Calculated properties

Calculations on rhombohedral TlPbBr$_3$ [No. 161] with DFT (PBEsol) yield an electron effective mass of 0.79 m0.
With DFT-LDA, we obtain for tetragonal MgBeSi$_2$As$_4$ [No. 82] an electron effective mass of 0.42 m0.
With HISS, we obtain for monoclinic CsKPdICl$_3$ [No. 6] an electron effective mass of 0.92 m0.
Calculations on trigonal GaAl$_5$P$_3$As$_3$ [No. 156] with r2SCAN+SOC yield an electron effective mass of 0.35 m0.
With HLE16, we obtain for rhombohedral AuCa$_2$N [R$\bar{3}$m, No. 166] an electron effective mass of 0.32 m0.
Calculations on Mg2Sn2GeO8 [C2] with r2SCAN meta-GGA yield an electron effective mass of 0.32 m0.
Calculations on monoclinic YScCu$_2$Te$_4$ [No. 10] with r2SCAN+D3(BJ)-ATM yield an electron effective mass of 0.32 m0.
Calculations on monoclinic Ag$_2$MgGeSeTe$_3$ [No. 8] with r2SCAN meta-GGA yield an electron effective mass of 0.09 m0.
Calculations on In3ScO6 [R-3] with DFT-LDA yield an electron effective mass of 0.26 m0.
With TM, we obtain for rhombohedral Pb$_3$Zn$_2$Se$_2$Te$_3$ [No. 160] (remark: doubtful: the gap is so narrow that the bands may be inverted) an electron effective mass of 0.46 m0.
With WC, we obtain for monoclinic Rb$_2$LaBiSe$_4$ [No. 10] (remark: doubtful) an electron effective mass of 0.27 m0.
With r2SCAN meta-GGA, we obtain for orthorhombic ordered SrS$_{0.25}$Se$_{0.75}$ [No. 47] (remark: doubtful) an electron effective mass of 0.40 m0.
Calculations on trigonal GeSn$_2$C$_3$ [No. 156] with r2SCAN-L yield an electron effective mass of 0.12 m0.
With WC, we obtain for trigonal Sr$_2$CaTe$_3$ [No. 164] an electron effective mass of 0.35 m0.
Calculations on tetragonal Cs$_4$TlCl$_5$ [No. 79] with r2SCAN meta-GGA (remark: doubtful) yield an electron effective mass of 0.90 m0.
With mBEEF, we obtain for MgCd7S8 [P3m1] an electron effective mass of 0.20 m0.
Calculations on tetragonal ordered Sn$_{0.1}$Si$_{0.9}$ [No. 82] with MS1 (remark: doubtful) yield an electron effective mass of 0.27 m0.
With r2SCAN+rVV10, we obtain for rhombohedral PbAs$_2$S$_4$ [No. 166] an electron effective mass of 0.23 m0.
Calculations on triclinic In$_4$Al$_3$GaO$_{12}$ [No. 2] with DFT (PBEsol) yield an electron effective mass of 0.24 m0.
Calculations on tetragonal Li$_2$Au$_2$TiS$_4$ [No. 121] with SG4 yield an electron effective mass of 0.68 m0.
With r2SCAN meta-GGA, we obtain for trigonal K$_3$RbTl$_4$S$_4$ [No. 156] an electron effective mass of 0.31 m0.
Calculations on monoclinic Na$_2$ZnGeSe$_4$ [No. 7] with optB88-vdW yield an electron effective mass of 0.23 m0.
Calculations on monoclinic ordered MoTe₀.₂₅S₀.₂₅Se₁.₅ [No. 8] with HSE06+D3(BJ) (remark: doubtful) yield an electron effective mass of 0.45 m0.
Calculations on monoclinic Na$_2$InScSeS$_3$ [No. 6] with DFT (PBEsol) yield an electron effective mass of 0.41 m0.